First-principles data

ScTaO4 (space group Pnc2), electrons | r2SCAN+SOC | Seebeck coefficient at 900 K and a carrier concentration of 1e+18 cm⁻³ -756 μV/K | Seebeck coefficient at 900 K and a carrier concentration of 1e+19 cm⁻³ -558 μV/K | Seebeck coefficient at 900 K and a carrier concentration of 1e+20 cm⁻³ -362 μV/K | Seebeck coefficient at 900 K and a carrier concentration of 1e+21 cm⁻³ -182 μV/K
monoclinic SrCa<sub>3</sub>Sn<sub>4</sub>O<sub>12</sub> (space group Pm, no. 6), holes | r2SCAN+SOC | Seebeck coefficient at 900 K and a carrier concentration of 1e+18 cm⁻³ 836 μV/K | Seebeck coefficient at 900 K and a carrier concentration of 1e+19 cm⁻³ 638 μV/K | Seebeck coefficient at 900 K and a carrier concentration of 1e+20 cm⁻³ 440 μV/K | Seebeck coefficient at 900 K and a carrier concentration of 1e+21 cm⁻³ 246 μV/K
tetragonal CaLa<sub>2</sub>Ta<sub>2</sub>N<sub>6</sub> (space group I4/mmm, no. 139), electrons | HSE06+SOC | Seebeck coefficient at 900 K and a carrier concentration of 1e+18 cm⁻³ -427 μV/K | Seebeck coefficient at 900 K and a carrier concentration of 1e+19 cm⁻³ -390 μV/K | Seebeck coefficient at 900 K and a carrier concentration of 1e+20 cm⁻³ -214 μV/K | Seebeck coefficient at 900 K and a carrier concentration of 1e+21 cm⁻³ -79 μV/K
alpha-Sr<sub>2</sub>P<sub>2</sub>O<sub>7</sub>, holes | HSE06+SOC | Seebeck coefficient at 900 K and a carrier concentration of 1e+18 cm⁻³ 760 μV/K | Seebeck coefficient at 900 K and a carrier concentration of 1e+19 cm⁻³ 561 μV/K | Seebeck coefficient at 900 K and a carrier concentration of 1e+20 cm⁻³ 363 μV/K | Seebeck coefficient at 900 K and a carrier concentration of 1e+21 cm⁻³ 169 μV/K
orthorhombic Y<sub>2</sub>Mo<sub>3</sub>O<sub>12</sub> (space group Pba2, no. 32), electrons | HSE06 | Seebeck coefficient at 900 K and a carrier concentration of 1e+18 cm⁻³ -705 μV/K | Seebeck coefficient at 900 K and a carrier concentration of 1e+19 cm⁻³ -507 μV/K | Seebeck coefficient at 900 K and a carrier concentration of 1e+20 cm⁻³ -309 μV/K | Seebeck coefficient at 900 K and a carrier concentration of 1e+21 cm⁻³ -115 μV/K
monoclinic Y<sub>4</sub>Al<sub>4</sub>O<sub>11</sub> (space group Pm, no. 6), holes | HSE06+SOC | Seebeck coefficient at 900 K and a carrier concentration of 1e+18 cm⁻³ 662 μV/K | Seebeck coefficient at 900 K and a carrier concentration of 1e+19 cm⁻³ 464 μV/K | Seebeck coefficient at 900 K and a carrier concentration of 1e+20 cm⁻³ 269 μV/K | Seebeck coefficient at 900 K and a carrier concentration of 1e+21 cm⁻³ 92 μV/K
CoP<sub>3</sub> skutterudite, holes | HSE06+SOC | Seebeck coefficient at 900 K and a carrier concentration of 1e+18 cm⁻³ 61 μV/K | Seebeck coefficient at 900 K and a carrier concentration of 1e+19 cm⁻³ 108 μV/K | Seebeck coefficient at 900 K and a carrier concentration of 1e+20 cm⁻³ 78 μV/K
monoclinic Bi<sub>2</sub>O<sub>2</sub>Se (space group C2/c, no. 15), holes | HSE06+SOC | Seebeck coefficient at 900 K and a carrier concentration of 1e+18 cm⁻³ 790 μV/K | Seebeck coefficient at 900 K and a carrier concentration of 1e+19 cm⁻³ 600 μV/K | Seebeck coefficient at 900 K and a carrier concentration of 1e+20 cm⁻³ 402 μV/K | Seebeck coefficient at 900 K and a carrier concentration of 1e+21 cm⁻³ 209 μV/K
trigonal SrMgZnF<sub>6</sub> (space group P-31c, no. 163), electrons | r2SCAN+SOC | Seebeck coefficient at 900 K and a carrier concentration of 1e+18 cm⁻³ -561 μV/K | Seebeck coefficient at 900 K and a carrier concentration of 1e+19 cm⁻³ -364 μV/K | Seebeck coefficient at 900 K and a carrier concentration of 1e+20 cm⁻³ -180 μV/K
benitoite-type BaSi<sub>4</sub>O<sub>9</sub>, electrons | HSE06+SOC | Seebeck coefficient at 900 K and a carrier concentration of 1e+18 cm⁻³ -583 μV/K | Seebeck coefficient at 900 K and a carrier concentration of 1e+19 cm⁻³ -386 μV/K | Seebeck coefficient at 900 K and a carrier concentration of 1e+20 cm⁻³ -200 μV/K | Seebeck coefficient at 900 K and a carrier concentration of 1e+21 cm⁻³ -84 μV/K
trigonal CaTiTeO<sub>6</sub> (space group P312, no. 149), holes | HSE06+SOC (remark: The holes are so heavy that they may hop rather than move in bands, which the calculation assumes) | Seebeck coefficient at 900 K and a carrier concentration of 1e+18 cm⁻³ 868 μV/K | Seebeck coefficient at 900 K and a carrier concentration of 1e+19 cm⁻³ 669 μV/K | Seebeck coefficient at 900 K and a carrier concentration of 1e+20 cm⁻³ 471 μV/K | Seebeck coefficient at 900 K and a carrier concentration of 1e+21 cm⁻³ 272 μV/K
PbFCl-type LaOCl, electrons | r2SCAN+SOC | Seebeck coefficient at 900 K and a carrier concentration of 1e+18 cm⁻³ -612 μV/K | Seebeck coefficient at 900 K and a carrier concentration of 1e+19 cm⁻³ -415 μV/K | Seebeck coefficient at 900 K and a carrier concentration of 1e+20 cm⁻³ -223 μV/K | Seebeck coefficient at 900 K and a carrier concentration of 1e+21 cm⁻³ -71 μV/K
rhombohedral Rb<sub>3</sub>Sc(OH)<sub>6</sub> (space group R-3c, no. 167), electrons | r2SCAN+SOC | Seebeck coefficient at 900 K and a carrier concentration of 1e+18 cm⁻³ -555 μV/K | Seebeck coefficient at 900 K and a carrier concentration of 1e+19 cm⁻³ -358 μV/K | Seebeck coefficient at 900 K and a carrier concentration of 1e+20 cm⁻³ -174 μV/K
Ba2YTaO6 (space group Fm-3m), holes | HSE06+SOC | Seebeck coefficient at 900 K and a carrier concentration of 1e+18 cm⁻³ 850 μV/K | Seebeck coefficient at 900 K and a carrier concentration of 1e+19 cm⁻³ 651 μV/K | Seebeck coefficient at 900 K and a carrier concentration of 1e+20 cm⁻³ 453 μV/K | Seebeck coefficient at 900 K and a carrier concentration of 1e+21 cm⁻³ 255 μV/K
monoclinic C<sub>6</sub>H<sub>4</sub>Cu<sub>2</sub>N<sub>4</sub>S<sub>2</sub> (space group P2<sub>1</sub>/c, no. 14), electrons | r2SCAN+SOC (remark: The undoped crystal's own electrons and holes change the coefficient by 10 μV/K or more up to 10¹⁹ per cm³ at 900 K, and the second set's often at heavier doping and lower temperature too. Those values, of which some even have their sign reversed, hang on the gap, and on giving electrons and holes the same relaxation time. r2SCAN usually makes a gap too narrow. HSE06 gives these bands a gap of 2.05 eV; The electrons are so heavy that they may hop rather than move in bands, which the calculation assumes) | Seebeck coefficient at 900 K and a carrier concentration of 1e+18 cm⁻³ 268 μV/K | Seebeck coefficient at 900 K and a carrier concentration of 1e+19 cm⁻³ -446 μV/K | Seebeck coefficient at 900 K and a carrier concentration of 1e+20 cm⁻³ -370 μV/K | Seebeck coefficient at 900 K and a carrier concentration of 1e+21 cm⁻³ -165 μV/K
cubic InGa<sub>7</sub>As<sub>8</sub> (space group F-43m, no. 216), holes | r2SCAN+SOC (remark: The undoped crystal's own electrons and holes change the coefficient by 10 μV/K or more up to 10¹⁸ per cm³ at 900 K, and the second set's often at heavier doping and lower temperature too. Those values hang on the gap, and on giving electrons and holes the same relaxation time. r2SCAN usually makes a gap too narrow. HSE06 gives these bands a gap of 1.00 eV) | Seebeck coefficient at 900 K and a carrier concentration of 1e+18 cm⁻³ 223 μV/K | Seebeck coefficient at 900 K and a carrier concentration of 1e+19 cm⁻³ 423 μV/K | Seebeck coefficient at 900 K and a carrier concentration of 1e+20 cm⁻³ 244 μV/K | Seebeck coefficient at 900 K and a carrier concentration of 1e+21 cm⁻³ 102 μV/K